DFT results

Q: What does LDA give for polar orthorhombic (Pca21) HfO₂ with Ga on 9.38% of the cation sites and V on 9.38% of the cation sites (stress-free, one quasi-random Hf26Ga3V3O64 cell, single domain, axis 1 the long one and 3 along the polarization as counted from fluorite) (remark: not checked against measurements)?
A: The e31 is -1.81 C/m2, the e32 is -1.98 C/m2, the e15 is -0.14 C/m2 and the e24 is 0.82 C/m2.

Q: What does PBEsol give for wurtzite ZnO alloyed with Na and Y at 16.7% and 16.7% of the cation sites, respectively (stress-free, one quasi-random Zn32Na8Y8O48 cell, single domain) (remark: not checked against measurements)?
A: The e31 is -0.34 C/m2, the e15 is -0.32 C/m2 and the piezoelectric modulus e31,f of a laterally clamped film is -1.55 C/m2.